Computed values

When a Zn atom (bonded to 5 O; 3.89 Å from the defect) at interstitial H (charge -1; as H on metal; nearest metals Zn at 1.6 Å, Zn at 1.8 Å, In at 2.9 Å, Zn at 3.0 Å and In at 3.3 Å) in amorphous indium gallium zinc oxide with an atomic ratio of In:Ga:Zn = 1:1:4 is calculated with r²SCAN (remark: not checked against measurements; a learned potential made the glass; usually not the lowest form at this charge; without the cell's charged background, about 0.2 eV higher per unit of positive charge; with the core hole its sign may differ), the Zn 1s binding energy shift in the initial-state approximation, relative to the Zn mean in the pristine film is -0.35 eV and the Zn 1s binding energy shift without final-state effects, relative to the same atom in the absence of the defect is -0.03 eV.
We ran optB88-vdW on rev-vdW-DF2 geometries on an ordered monolayer of the amine C12H27N (R-NH2 → RNH2*, R = dodecyl) on bare monoclinic WO3(001) (remark: not checked against measurements; a small difference, which magnifies errors) and found that its grafting energy per additional molecule between grafting densities of 1.84 and 3.69 nm⁻² (negative = favourable) is -3.0 eV.
We ran harmonic transition-state theory on RPBE//rev-vdW-DF2 on the reaction Si2Cl6(a) → SiCl2SiCl3(a) + Cl(a) on PtSi(011), Si termination, b < a < c axis convention and found that its log10 kb (s⁻¹ per site, unit coverages) at 300 °C is -6.5 and its base-10 logarithm of the reactive sticking coefficient at 300 °C is -15.4.
When an O atom (bonded to 5 Zn at 2.04 to 2.13 Å) in amorphous ternary oxide containing indium and zinc in a mole ratio of 1 to 5 (no defects, quench #1) is calculated with LAK on r2SCAN geometries (remark: such values missed their lab check; a learned potential made the glass), the ¹⁷O C_Q is 1.30 MHz.